At the PBEsol level, SnHfPb2O6 [P4/m, No. 83] (-1.5% biaxial strain in the (001) plane) shows a lattice constant a of 5.631 Å, a c-axis length of 4.209 Å, a density of 10.05 g cm⁻³, a mean distance to the closest neighbouring atom of 2.162 Å, a minimum first-shell coordination distance d_min of O of 2.023 Å and a distance from oxygen to the furthest atom in its first coordination sphere of 2.104 Å.
According to PBE, WMoGeSi3 [Amm2] has a lattice constant a of 4.603 Å, a cell length b of 4.600 Å, a c-axis length of 7.968 Å, a density of 8.597 g cm⁻³, a mean distance to the closest neighbouring atom of 2.622 Å and a minimum first-shell coordination distance d_min of Ge of 2.642 Å.
According to PBE, Al3GaIn2N6 [P31m, No. 157] (P31m order with 67% unlike pairs) has a lattice constant a of 5.690 Å, a c-axis length of 5.358 Å, a density of 5.132 g cm⁻³ and a mean distance to the closest neighbouring atom of 1.952 Å.
According to PBEsol, CdZnBe2O4 [Pm, No. 6] has a lattice constant a of 4.710 Å, a cell length b of 2.932 Å, a c-axis length of 5.657 Å, a density of 5.523 g cm⁻³, a mean distance to the closest neighbouring atom of 1.747 Å and a β (conventional cell) of 90.76 deg.
According to PBEsol, CoFe3Li4O8 [R-3m, No. 166] (-0.5% uniaxial strain along [0001]) has a lattice constant a of 5.772 Å, a c-axis length of 14.33 Å, a density of 4.606 g cm⁻³, a mean distance to the closest neighbouring atom of 1.996 Å, a minimum first-shell coordination distance d_min of Co of 1.934 Å and a distance from cobalt to the furthest atom in its first coordination sphere of 1.934 Å.
According to PBE, Pd5PtSn2 [Pmm2] (at 2.5 GPa) has a lattice constant a of 4.642 Å, a cell length b of 5.765 Å, a c-axis length of 4.859 Å, a density of 12.32 g cm⁻³, a mean distance to the closest neighbouring atom of 2.811 Å and a Pt-site bond length averaged over the 12 nearest neighbours of 2.845 Å.
According to PBE+D3(BJ), MoWSe3S [P3m1, No. 156] has a lattice constant a of 3.246 Å, a c-axis length of 12.58 Å, a density of 7.936 g cm⁻³ and a mean distance to the closest neighbouring atom of 2.490 Å.
According to PBEsol, ZrPb3O5 [I4/mcm, No. 140] (at 1.5 GPa) has a lattice constant a of 6.860 Å, a c-axis length of 12.00 Å, a density of 9.327 g cm⁻³, a mean distance to the closest neighbouring atom of 2.189 Å, a minimum first-shell coordination distance d_min of Zr of 1.949 Å and a distance from zirconium to the furthest atom in its first coordination sphere of 1.949 Å.
According to rev-vdW-DF2, GeSb2Se2Te2 [R3m, No. 160] (+1.6% biaxial strain in the (0001) plane) has a lattice constant a of 4.228 Å, a c-axis length of 39.18 Å, a density of 5.991 g cm⁻³, a mean distance to the closest neighbouring atom of 2.894 Å, a minimum first-shell coordination distance d_min of Te of 2.837 Å and a distance from tellurium to the furthest atom in its first coordination sphere of 3.199 Å.
According to PBE, a sheet of InSe has a lattice constant a of 4.069 Å, a mean distance to the closest neighbouring atom of 2.675 Å, a separation of the outermost nuclei along the surface normal of 5.375 Å, a minimum first-shell coordination distance d_min of Se of 2.675 Å and a distance from selenium to the furthest atom in its first coordination sphere of 2.675 Å.
At the PBEsol level, Al3Nb2Ti3 [P63/mcm, No. 193] shows a lattice constant a of 7.785 Å, a c-axis length of 5.165 Å, a density of 5.027 g cm⁻³ and a mean distance to the closest neighbouring atom of 2.650 Å.
At the PBE level, Cu6V6B [Fd-3m, No. 227] shows a lattice constant a of 10.91 Å.